Compound	Case	Method	Remark	Adsorption energy for molecular (undissociated) adsorption, negative if favourable [eV]
SiO$_{2}$(101) (α-cristobalite, 4.9 Si-H/nm²)	methoxo(methyl)bis(methylcyclopentadienyl)hafnium adsorbed, 1.63 nm² supercell	HSE06-D3(BJ)//r2SCAN+rVV10	not checked against measurements	-0.79